Simulation summary

## monoclinic HfO2, boron diffusing interstitially, q = +3
RPA+ on r2SCAN's orbitals results
remark: this method missed its lab check
migration barrier (along [0 0 1]): 0.54 eV

## rhombohedral FeTi2(PO4)3 in R-3c
r2SCAN meta-GGA results
site moments (Fe): 3.46 μB
site moments (Ti): -0.33 μB

## beta-V2O5 in P21/m, neutral O vacancy, site 2e at 0.68 0.25 0.0, O-rich
r2SCAN+rVV10 results
unrelaxed formation energy: 3.37 eV

## Si2ON2 in Cmc21, Na on Si's site, in the growth that favours it most
r2SCAN with HSE06 band edges results
formation energy with Fermi level at valence band top (charge -2): 13.57 eV
formation energy with Fermi level at valence band top (charge -3): 17.12 eV

## ZrSiO4 in I41/amd, O vacancy
r2SCAN meta-GGA results
transition level above valence band (+2/0): 2.46 eV
transition level above valence band (0/-1): 5.04 eV
transition level above valence band (-1/-2): 5.09 eV

## cubic ordered Mg0.75Zn0.25O in Pm-3m, lithium dopant on a magnesium site
r2SCAN with HSE06 band edges results
transition level above valence band (0/-1): 0.09 eV
transition level below conduction band (0/-1): 4.12 eV

## diamond cubic Si in Fd-3m, Zn on Si's site next to interstitial Na
HSE06 hybrid DFT results
remark: at or just beyond a band edge in HSE06
transition level above valence band (+1/0): -0.02 eV
transition level below conduction band (+1/0): 1.16 eV

## tetragonal Sr2MnGe2O7(110) surface in P-42_1m, outermost layer Sr, subsurface 2 O, from the bulk band edges
HSE06 hybrid DFT results
electron affinity: 1.70 eV

## wurtzite ZnO, indium–silver defect pair (In_Zn–Ag_Zn)
HSE06 hybrid DFT results
binding energy (positive if they attract) (Fermi level at the valence band's top): -0.13 eV
binding energy (positive if they attract) (Fermi level at mid-gap): 0.51 eV
binding energy (positive if they attract) (Fermi level at the conduction band's bottom): 0.51 eV
binding energy (positive if they attract) (between neutral defects): 1.90 eV

## rhombohedral Th3N4(10-11) surface in R-3m, outermost layer N, subsurface Th, from the bulk band edges
r2SCAN meta-GGA results
ionization potential: 2.73 eV

## tetragonal ThSbNSe2 in P4/nmm
r2SCAN+rVV10 results
exfoliation energy: 30.5 meV/Å²
exfoliation energy: 50 meV/atom
layer ionisation energy: 4.87 eV
layer electron affinity: 4.74 eV

## triclinic WO3 in P-1, interstitial O
r2SCAN with HSE06 band edges results
unpaired electrons (charge +2): 0.00
unpaired electrons (charge +1): 1
unpaired electrons (charge 0): 0.00
unpaired electrons (charge -2): 0.00